Simulation summary

PBEsol, harmonic gives cubic antiperovskite Ca3BiN (element: N, at: R) a PBEsol rms displacement of N along one axis at 0 K of 0.0601 Å and a PBEsol rms displacement of N along one axis at 298 K of 0.082 Å.